First-principles data

Task: estimate the Boltzmann equation in r2SCAN result for YAs₅O₁₄ in No. 62.
Answer: fractional contribution of intermode tunnelling to κ_ph at room temperature from the phonon Boltzmann equation in r2SCAN 47.56 % and r2SCAN average phonon linewidth-to-frequency ratio at room temperature 3.9 %

Task: estimate the Boltzmann equation in r2SCAN result for Cd₃K₂GeP₄ in No. 8.
Answer: fractional contribution of intermode tunnelling to κ_ph at room temperature from the phonon Boltzmann equation in r2SCAN 14.60 % and average frequency-normalised phonon linewidth at room temperature (Boltzmann transport, r2SCAN) 4.45 %

Q: What does Boltzmann equation in r2SCAN give for Cd₅OS₄ in No. 119?
A: The fractional contribution of intermode tunnelling to κ_ph at room temperature from the phonon Boltzmann equation in r2SCAN is 2.04 %, the max/min LTC anisotropy at room temperature (DFT-r2SCAN + BTE) is 1.54, the r2SCAN phonon thermal conductivity κ_ph in the direction of poorest heat conduction at room temperature is 4.33 W m-1 K-1, the average frequency-normalised phonon linewidth at room temperature (Boltzmann transport, r2SCAN) is 1.27 % and the BTE-calculated mean phonon thermal conductivity κ_ph at room temperature using the r²SCAN functional is 5.89 W m-1 K-1.

Q: What does Boltzmann equation in r2SCAN give for Al₂GaN₃ in No. 8?
A: The fractional contribution of intermode tunnelling to κ_ph at room temperature from the phonon Boltzmann equation in r2SCAN is 0.00 %, the max/min LTC anisotropy at room temperature (DFT-r2SCAN + BTE) is 1.48, the lowest directional κ_L at room temperature (r2SCAN, phonon BTE) is 105.78 W m-1 K-1, the average frequency-normalised phonon linewidth at room temperature (Boltzmann transport, r2SCAN) is 0.30 % and the avg. lattice thermal conductivity (LTC) at room temperature with the r2SCAN meta-GGA is 129.26 W m-1 K-1.

Task: estimate the Boltzmann equation in r2SCAN result for orthorhombic zinc silicon nitride.
Answer: fractional contribution of intermode tunnelling to κ_ph at room temperature from the phonon Boltzmann equation in r2SCAN 0.41 %, max/min LTC anisotropy at room temperature (DFT-r2SCAN + BTE) 1.19, r2SCAN phonon thermal conductivity κ_ph in the direction of poorest heat conduction at room temperature 50.7 W m-1 K-1, average frequency-normalised phonon linewidth at room temperature (Boltzmann transport, r2SCAN) 0.75 % and BTE-calculated mean phonon thermal conductivity κ_ph at room temperature using the r²SCAN functional 54.38 W m-1 K-1

Q: What does Boltzmann equation in r2SCAN give for orthorhombic praseodymium scandium oxide?
A: The fractional contribution of intermode tunnelling to κ_ph at room temperature from the phonon Boltzmann equation in r2SCAN is 7.35 %, the max/min LTC anisotropy at room temperature (DFT-r2SCAN + BTE) is 1.17, the r2SCAN phonon thermal conductivity κ_ph in the direction of poorest heat conduction at room temperature is 5.12 W m-1 K-1, the average frequency-normalised phonon linewidth at room temperature (Boltzmann transport, r2SCAN) is 2.39 % and the BTE-calculated mean phonon thermal conductivity κ_ph at room temperature using the r²SCAN functional is 5.54 W m-1 K-1.

Task: estimate the Boltzmann equation in r2SCAN+rVV10 result for kesterite Cu2ZnSiS4 in I-4.
Answer: fractional contribution of intermode tunnelling to κ_ph at room temperature from the phonon Boltzmann equation in r2SCAN 1.82 %, max/min LTC anisotropy at room temperature (DFT-r2SCAN + BTE) 1.01, lowest directional κ_L at room temperature (r2SCAN, phonon BTE) 6.99 W m-1 K-1, average frequency-normalised phonon linewidth at room temperature (Boltzmann transport, r2SCAN) 2.63 % and BTE-calculated mean phonon thermal conductivity κ_ph at room temperature using the r²SCAN functional 7.01 W m-1 K-1

Task: estimate the Boltzmann equation in r2SCAN result for HfCs₂Te₃O₁₂ in No. 166.
Answer: fractional contribution of intermode tunnelling to κ_ph at room temperature from the phonon Boltzmann equation in r2SCAN 6.00 %, max/min LTC anisotropy at room temperature (DFT-r2SCAN + BTE) 1.04, lowest directional κ_L at room temperature (r2SCAN, phonon BTE) 4.89 W m-1 K-1, average frequency-normalised phonon linewidth at room temperature (Boltzmann transport, r2SCAN) 1.38 % and avg. lattice thermal conductivity (LTC) at room temperature with the r2SCAN meta-GGA 5.02 W m-1 K-1